compound & symmetry & system & theory & result \\
\hline
VPt3Zn2 & - & (110) film, about 8 Å thick ({110} on the underlying tetragonal axes) & r²SCAN & density of states within about 0.2 eV of the Fermi level 0.692 states/eV per atom \\
cubic Cr-Ru compound CrRu & #221 & - & GGA-PBEsol & magnetic moment 0.90 μB/atom \\
tetragonal Sr-Ni-Cu compound Sr3Ni4Cu4 & #121 & copper-site cobalt (Co_Cu), 1 in 12 & GGA-PBEsol & density of states within about 0.4 eV of the Fermi level 0.675 states/eV per atom; spin polarisation near the Fermi level -21.21 %; net spin moment of the cell 2.462 μB; largest spin moment on one atom 1.603 μB \\
hexagonal Lu-Ni-Pd-Pb compound Lu3NiPd2Pb3 & #174 & - & SevenNet-l3i5 (machine-learned potential) & transverse speed of sound in a polycrystal 1.321 km/s; elastic Debye temperature 159.4 K \\